Calculated properties

SCAN+rVV10 gives tetragonal ordered Sr0.5Ca0.5WO4 (I-4, no. 82) a mixing enthalpy with respect to I41/a SrWO4 and I41/a CaWO4 of 8.325 meV per atom.